First-principles data

| Crystal | Symmetry | Case | Functional | Calculated smallest valence-to-conduction band gap at the same k-point [eV] |
|---|---|---|---|---|
| ordered InBr0.8I0.2 | C2/m, No. 12 | +1.2% [001]/[010] shear strain | DFT-HSE06 | 1.788 |